Calculated properties

hexagonal GaN, manganese atom occupying a gallium lattice site next to a sulfur atom occupying a nitrogen lattice site, charge +1, spin 2, about Cs symmetry, nucleus: Ga with 4 N at 1.94 to 1.96 Å, 3.29 Å from the atom with the most spin, mean of 2 alike | DD-PBE0 on HSE06 geometries (remark: the sign means little, as η is near 1) | ⁶⁹Ga quadrupolar coupling constant CQ: 4.22 MHz
(101) face of α-cristobalite SiO₂ carrying 4.9 NH₂ per nm², etch step (*O)3Si(NH2) + HCl(g) → (*O)3SiCl + NH3(g) (HCl replacing NH2), 1.63 nm² cell | r2SCAN+rVV10 (remark: the surface is metastable, as it has a lower form) | d(Si–Cl) of the new bond in the product: 2.05 Å
Cu impurity at the bcc Mo Σ9 (221)[1-10] symmetric tilt GB, 1.12 solute atoms per nm² | r2SCAN meta-GGA (remark: this method missed its lab check) | most negative segregation energy among the sites, from the most stable site in bulk Mo (negative = attractive): -1.52 eV
amorphous SiBCN with 8 at.% H (Si₂₈B₂₄N₅₄C₈H₁₀ model), one NO molecule | r2SCAN on r2SCAN+rVV10 geometries (remark: not checked against measurements; the glass is a bond-switching model; the search can miss sites where the gas takes an electron or reacts; for the intact gas, which may also react with the glass; may be too low, as a cell with no path isn't counted; in some cells what the saddle joins is unconfirmed, or the barrier is only a lower bound for its path, or the top is approximate, as no saddle converged) | median permeation activation energy EP (4 cells, maximum along the most favorable pathway through the glass, measured from the free gas): 0.98 eV
the reaction Al(CH3)ClF* → Al(CH3)Cl* + F* on Al-terminated D023-ZrAl3(110) | optB88-vdW//rev-vdW-DF2 (remark: this method puts whole depositions too far uphill) | ΔrE for separately adsorbed species: 0.30 eV
cubic diamond (C), substitutional magnesium impurity next to a substitutional tin impurity, charge +1, spin 1/2, about Cs symmetry, nucleus: Mg with 9 C at 1.83 to 2.07 Å and 1 Sn at 2.26 Å, part of the defect, 3.71 Å from the atom with the most spin | r2SCAN on HSE06 geometries (remark: the isotropic part lacks core polarization) | isotropic part of the ²⁵Mg hyperfine tensor: 0.78 MHz | b(²⁵Mg) = (A∥ − a)/2: -1.18 MHz
aqueous conversion of [Hg(C2H3N3)2(H2O)3]²⁺ (square pyramidal, singlet, ligand bound by 2 ring N, protonated at ring N ×2) to [Hg(C2H3N3)2(H2O)4]²⁺ (octahedral, singlet, ligand bound by 2 ring N, protonated at ring N ×2), balanced by liquid water; ligand, in any protonation state: 1,2,4-triazole | ωB97M-V/SMD//B3LYP-D4 with 12 explicit outer waters and a learned potential's vibrations (remark: not checked against measurements; unsure by about 10 kJ/mol) | standard ΔG at 25 °C: 1.0 kJ mol⁻¹
ZrSiO4 in I41/amd, S on O's site | r2SCAN meta-GGA (remark: this charge state isn't settled) | closest sulfur–zirconium distance, charge state -2: 2.37 Å | displacement of S from the lattice site in charge state -2: 0.26 Å
hydroxylated monoclinic ZrO2(001), with 7.5 bridging OH per nm², after replacing 1.9 OH per nm² by Br, 1.07 nm² cell | r2SCAN+rVV10 | modification-induced vacuum level shift, measured against the potential deep inside the slab: 0.62 eV
SiH₃SiH₂ on CoSi(100) with mixed Co/Si termination and an iPr-dad precoverage of 0.6 per nm², 1.56 nm² cell, iPr-dad: 1,4-diisopropyl-1,4-diazabutadiene | RPBE//rev-vdW-DF2 (remark: the same calculation in rev-vdW-DF2 missed its lab check on clean surfaces) | formation energy relative to SiH₄(g) and H₂(g): -1.47 eV
4H-SiC(000-1) with a full H monolayer on the surface C atoms, after 12.2 nm⁻² of the H have been replaced by Br, 0.98 nm² cell | r2SCAN+rVV10 (remark: a rebuilt layer, which a real surface needn't reach; on the hexagonally stacked one of this polytype's two terraces; this method missed its lab check on level shifts) | modification-induced vacuum level shift, measured against the potential deep inside the slab: 2.33 eV
a-Si:H with 10 at.% H (H₁₂Si₁₀₈ model), one Xe atom, at one cell's lowest site, centred 2.34 Å from the nearest atom of the undisturbed glass, closest contact Xe to H 2.60 Å | r2SCAN+rVV10 (remark: not checked against measurements; a learned potential made the glass) | ΔE_sol (free gas → dissolved state, negative if exothermic): 0.41 eV | ZPE term in the dissolution energy: 0.01 eV
gas-phase dissociative electron attachment e⁻ + TaCl3(OiPr)2 → TaCl2(OiPr)2 + Cl⁻ | B2GP-PLYP-D3(BJ)//ωB97X-D3(BJ) (remark: not checked against measurements) | Eth (thermochemical, 0 K): 0.82 eV
an O vacancy near the interface of orthorhombic HfO2(100) on amorphous SiO2, 0.3 Å into the orthorhombic HfO2 from interface 1 | HISS (remark: one site in one model; includes a wider rearrangement of the stack; the same calculation in HSE06 missed its lab check) | trap energy above the o-HfO₂ valence band maximum, +2/0 transition: 4.48 eV
CHCHCH* fragmentation step giving C₂H₂* + CH* on an Co(0001) slab | harmonic transition-state theory on optB88-vdW//rev-vdW-DF2 (remark: the same calculation in rev-vdW-DF2 missed its lab check on barriers; the saddle has no imaginary mode on a rigid slab; DFT didn't follow the whole path) | log10 k_fwd (s⁻¹) at 200 °C: 5.9 | log10 k_fwd (s⁻¹) at 300 °C: 7.2 | log10 k_fwd (s⁻¹) at 400 °C: 8.1 | base-10 logarithm of the per-site reverse rate constant in s⁻¹ at 300 °C and unit coverages: 4.1
amorphous Al2O3 on amorphous InGa3Zn2O8, O vacancy with added N (charge 0; spin moment 1 μB; 5.2 Å into the amorphous Al2O3 from the interface; nearest its centre are N at 0.0 Å, Al at 1.8 Å and Al at 1.9 Å) in a stack | PBEsol on HSE06 geometries (remark: atoms' shifts narrowly missed their lab check; one small model of the interface; includes a wider rearrangement of the stack) | defect-induced O 1s BE shift without final-state effects (one atom 2.7 Å from the defect center, higher signed value of the 2 site types there): 0.28 eV | initial-state ΔBE(O 1s) due to the defect (single atom, lower ΔBE of 2 site types 2.8 Å from defect center): -0.29 eV | defect-induced O 1s BE shift without final-state effects (one atom 2.8 Å from the defect center, higher signed value of the 2 site types there): -0.03 eV | initial-state ΔBE(O 1s) due to the defect (single atom, lower ΔBE of 2 site types 2.9 Å from defect center): -0.79 eV | defect-induced O 1s BE shift without final-state effects (one atom 2.9 Å from the defect center, higher signed value of the 2 site types there): 0.04 eV | initial-state Al 2p binding energy shift due to the defect, for a single atom 2.9 Å from the defect centre: -0.10 eV